When Bi1 Cu1 Ni2 O6 (Ibca) is calculated with r2SCAN+U+rVV10, the density is 7.31 g/cm³, the energy above competing phases is 76 meV/atom and the states at Fermi level is 0.16 per eV per atom.
We ran DFT (r2SCAN) on Ca1 Te5 Ti2 (P-1) and found that its density is 5.41 g/cm³, its energy above competing phases is 48 meV/atom, its cohesive energy is 3.90 eV/atom and its states at Fermi level is 0.31 per eV per atom.
When As1 Ba2 N3 (Cmcm) is calculated with DFT (r2SCAN), the density is 5.76 g/cm³, the energy above competing phases is 212 meV/atom and the cohesive energy is 4.12 eV/atom.
When Mn2 Si3 Ti3 (P6_3/mcm) is calculated with DFT (r2SCAN), the density is 5.14 g/cm³, the energy above competing phases is 44 meV/atom, the cohesive energy is 4.97 eV/atom and the states at Fermi level is 0.58 per eV per atom.
When B1 Ni1 O4 Y1 (Pnma) is calculated with r2SCAN+U, the density is 5.42 g/cm³ and the energy above competing phases is 98 meV/atom.
When Al5 Mg1 Ni1 (P2/m) is calculated with DFT (r2SCAN), the density is 3.21 g/cm³, the energy above competing phases is 39 meV/atom, the cohesive energy is 3.68 eV/atom and the states at Fermi level is 0.29 per eV per atom.
When Au2Al3Si5 (P3) is calculated with DFT (r2SCAN), the density is 5.29 g/cm³, the energy above competing phases is 80 meV/atom, the cohesive energy is 4.24 eV/atom and the states at Fermi level is 0.19 per eV per atom.
When B4 Co3 La2 Ni1 (C222) is calculated with DFT (r2SCAN), the density is 7.01 g/cm³, the energy above competing phases is 9 meV/atom, the cohesive energy is 5.59 eV/atom and the states at Fermi level is 0.31 per eV per atom.
We ran DFT (r2SCAN) on Ag2 Cu1 Hf1 (P4) and found that its density is 11.01 g/cm³, its energy above competing phases is 75 meV/atom, its cohesive energy is 4.02 eV/atom and its states at Fermi level is 0.32 per eV per atom.
We ran DFT (r2SCAN) on molybdenum monoxide (I4/mmm) and found that its density is 7.03 g/cm³, its energy above competing phases is 300 meV/atom and its cohesive energy is 5.52 eV/atom.
When Mn4Rh4C (I4/mmm) is calculated with DFT (r2SCAN), the density is 9.01 g/cm³, the energy above competing phases is 31 meV/atom, the cohesive energy is 5.04 eV/atom and the states at Fermi level is 0.52 per eV per atom.
When Bi1 W1 (P2/m) is calculated with r2SCAN+rVV10, the density is 13.16 g/cm³, the energy above competing phases is 63 meV/atom, the cohesive energy is 5.41 eV/atom and the states at Fermi level is 0.29 per eV per atom.
When Cl6 Cu2 Ni1 (C2/m) is calculated with r2SCAN+U, the density is 3.48 g/cm³ and the energy above competing phases is 43 meV/atom.
We ran DFT (r2SCAN) on chlorine trifluoride (P2_1/c) and found that its density is 2.52 g/cm³ and its cohesive energy is 1.65 eV/atom. When ClF3 (solid, Pnma) is measured, the density is 2.53 g/cm³ (153 K).
When Ba1 F11 Mn3 Ru1 (P6_3) is calculated with DFT (r2SCAN), the density is 4.50 g/cm³, the energy above competing phases is 75 meV/atom and the cohesive energy is 4.61 eV/atom.
When potassium pentafluorotellurate (Pbcm) is calculated with r2SCAN+rVV10, the density is 3.78 g/cm³, the energy above competing phases is -36 meV/atom and the cohesive energy is 3.73 eV/atom. When it is measured, the density is 3.54 g/cm³ (single crystal, X-ray density, single-crystal X-ray diffraction).